Q: What does PBE+D3(BJ) give for 1T-PtSe2?
A: The average DOS within approximately ±0.4 eV of the Fermi level is 0.247 states/eV per atom.

Q: What does LDA give for a Mg_Si center (site 4 of 4) in ordered Ge0.2Si0.8 (R-3m, No. 166) (12.5% Mg)?
A: The theoretical occupied-unoccupied gap is 0.000 eV.